First-principles data

r2SCAN-L predicts that Al₄Sb₃Se (space group Pmm2) has a heat of formation of -0.1 eV atom⁻¹. HISS+SOC predicts that MgIn₃ intermetallic (space group Pm3̄m) has a density of states within about 0.2 eV of the Fermi energy of 0.308 states/eV per atom. LDA predicts that Zn₃AsBr₂Cl (space group Pm) (remark: doubtful: it includes the strain energy of another functional's geometry) has a mixing enthalpy with respect to Pm Zn₃AsCl₃ and Pm Zn₃AsBr₃ of -0.456 meV/atom. LDA gives LiCa₂AsO (space group P4/mmm) (keeping the LiCa₂PO lattice) a computed energy band gap of 0.2 eV. GGA-PBEsol predicts that KBrF2 (space group C2/m) has a highest Gamma-point phonon wavenumber of the calculated cell of 459.4 cm^-1. HSE06 gives Rh₂In₂Sn intermetallic (space group P3̄m1) ((0001)-plane biaxial strain: +1.5%) a computed energy band gap of 0.0 eV. GGA-PBEsol predicts that fcc Ca (space group Fm-3m) (+3% uniaxial strain along [111]) has a density of states within about 0.2 eV of the Fermi energy of 1.233 states/eV per atom, a ⟨v_F⟩ of 3.689 10⁵ m/s, a directionally averaged bare plasma frequency of 4.087 eV, a ħω_p,ab of 4.104 eV, a Drude plasma frequency for light polarized along c of 4.054 eV and a directionally averaged resistivity–mean free path product of 12.20 10⁻¹⁶ Ω m². r2SCAN+rVV10 gives 1T-manganese(IV) oxide a net spin moment of 1.0 μ_B/atom.